Simulation summary

We ran PBEsol on HSE06 geometries on Zr on the Hf site complexed with a H interstitial in monoclinic HfO2 (charge 0, spin 1/2, about C1 symmetry, nucleus: Zr with 7 O at 2.14 to 2.25 Å and 1 H at 2.34 Å, part of the defect and with the most spin) (remark: not checked against measurements; this charge is never the stable one) and found that its ⁹¹Zr quadrupole coupling constant CQ is 13.7 MHz.

When Ga on the Zr site complexed with a vacant O site in monoclinic ZrO2 (charge +2, spin 1/2, on the O site with 3 Zr at a mean 2.09 Å, about C1 symmetry, nucleus: Zr with 7 O at 2.03 to 2.68 Å, 2.68 Å from the atom with the most spin) is calculated with r²SCAN on HSE06 geometries, the ⁹¹Zr quadrupole coupling constant CQ is -66.0 MHz and the atomic spin population (Voronoi partitioning) is -0.005 electrons.

We ran HSE06 hybrid DFT on F on O's site next to N on O's site in ZrSiO4 [I41/amd] (charge +1, spin 1/2, about Cs symmetry, nucleus: Zr with 6 O at 2.07 to 2.25 Å, 1 N at 2.22 Å and 1 F at 2.61 Å, 2.22 Å from the atom with the most spin) and found that its ⁹¹Zr quadrupole coupling constant CQ is -47.6 MHz, its EFG asymmetry parameter η is 0.15, its atomic spin population (Voronoi partitioning) is -0.005 electrons, its spin-up minus spin-down s occupation in the atom's PAW sphere is -0.003 electrons, its net p-electron spin within the atom's projector augmented-wave sphere is -0.001 electrons and its integrated d spin density inside the atomic PAW sphere is -0.006 electrons.

When Zr on the Al site complexed with a vacant Al site in wurtzite AlN [P6_3mc, hexagonal] (charge -1, spin 1/2, about C1 symmetry, nucleus: Zr with 5 N at 1.93 to 2.52 Å, part of the defect, 4.27 Å from the atom with the most spin) is calculated with DD-PBE0 on HSE06 geometries (remark: the sign means little, as η is near 1), the ⁹¹Zr quadrupole coupling constant CQ is -40.1 MHz.

We ran HSE06 hybrid DFT on Sr on the Hf site complexed with W on the Hf site in ordered Hf0.5Zr0.5O2 [Pc, monoclinic] (polar orthorhombic phase, Hf and Zr in alternate (001) planes, charge +1, spin 1/2, about C1 symmetry, nucleus: Zr with 7 O at 2.02 to 2.33 Å, 2.1 Å from the atom with the most spin) (remark: this charge is never the stable one) and found that its ⁹¹Zr quadrupole coupling constant CQ is -18.6 MHz, its EFG asymmetry parameter η is 0.40, its atomic spin population (Voronoi partitioning) is -0.013 electrons, its spin-up minus spin-down s occupation in the atom's PAW sphere is -0.003 electrons, its net p-electron spin within the atom's projector augmented-wave sphere is -0.001 electrons and its integrated d spin density inside the atomic PAW sphere is -0.010 electrons.

We ran r²SCAN on HSE06 geometries on Ge on the Si site complexed with Zr on the Si site in quartz (SiO2) [P3_221, trigonal] (charge -1, spin 1/2, about C1 symmetry, nucleus: Zr with 5 O at 1.92 to 2.57 Å, part of the defect, 3.15 Å from the atom with the most spin) (remark: a lower, rearranged state exists) and found that its ⁹¹Zr quadrupole coupling constant CQ is 70.5 MHz and its atomic spin population (Voronoi partitioning) is 0.003 electrons.